DFT results

Hg5ZnS2Te4 (space group P3m1), -1% uniaxial strain along [1-100]
functional: SOGGA
energy relative to the unstrained structure: 0.323 meV/atom
uniaxial tensile stress (negative in compression): -0.371 GPa